First-principles data

At the PET-MAD-S 1.6 (machine-learned potential) level, the MgTl₂Cl₄(100) surface (C2/m) (film thickness 11.6 Å) shows a γ_surf of 0.14 J m-2. At the r2SCAN+rVV10 level, the ReB2-type ruthenium diboride(101̄0) surface (P6₃/mmc) (film thickness 10.0 Å) shows a vacuum work function of 5.02 eV. At the PBEsol level, cubic cadmium peroxide shows an average volume per atom of 12.5 A^3/atom. At the EAM (force field) level, Fe₅PtPd₃Ni (P4mm) shows an isotropic shear modulus μ (Hill approximation) of 53.91 GPa, a Young's modulus (Voigt–Reuss–Hill average) of 146.5 GPa, a stiffness matrix element C11 of 254.9 GPa, a stiffness matrix element C12 of 109.7 GPa, a stiffness matrix element C13 of 160.3 GPa and a stiffness matrix element C33 of 191.7 GPa. At the rev-vdW-DF2 level, the Nb₄Rh(101̄1) surface (R3̄m) (film thickness 11.4 Å) (remark: doubtful: it includes the strain energy of another functional's geometry) shows a γ_surf of 2.85 J m-2. At the PET-OMAD-S (machine-learned potential) level, Nb₂VW₉ (Immm) shows a vt (polycrystal) of 2.445 km/s and a Debye characteristic temperature from elastic data of 325.7 K. According to r2SCAN, the (010) surface of Sr2Bi2O2Te3 (C2/m) (6.4 Å film) has an average nearest-neighbour interatomic distance of 2.491 Å, a distance between the top and bottom atomic planes of the slab of 4.553 Å and a minimum distance between any two atoms of 2.044 Å. According to HSE06, the potassium tetraiodoaurate(001) surface (P2₁/c) (film thickness 6.8 Å) has a γ_surf of 0.06 J m-2. At the PBEsol level, the (10-11) surface of Li3In2 (R-3m) (7.8 Å film) shows a vacuum work function of 3.24 eV. According to SCAN, NaLiMn2Cl6 (R3) (remark: doubtful) has a hole effective mass (harmonic mean over directions) of 3.474 m₀. At the PBEsol level, the MgCd₃SeTe₃(112̄0) surface (P3m1) (film thickness 4.5 Å) shows an E_vac − E_VBM of 5.75 eV. According to PBEsol, a neutral vacant Cs site in CsLiMgS₂ (C2/m) (supercell of 30 atoms) has a cell spin magnetic moment of 0.999 μB and a maximum site-projected spin moment of 0.093 μB. At the DD-r2SCANH level, Ga₆Al₂Se₅S₃ (P3m1) shows a calculated largest gap near EF of 2.154 eV and a calculated gap between the highest occupied and lowest unoccupied levels of 2.154 eV. According to r2SCAN, Hg substituting for Al (site 1 of 2) in InGaAl₂S₆ (R3) (on 1 of 6 sublattice sites) has a unit-cell edge length a of 6.247 Å, a c-axis lattice parameter of 16.98 Å, an average of the 6 shortest interatomic distances from the doping site of 2.706 Å and a change in cell volume per atom of 2.918 %. According to AM05, the Pd₃InSn₂(100) surface (Cmcm) (film thickness 12.2 Å) has a vacuum work function of 4.24 eV. According to PBEsol, the LaScTiIr₂(100) surface (I4̄m2) (film thickness 6.4 Å) has a DOS near EF (about ±0.2 eV) of 0.873 states/eV per atom.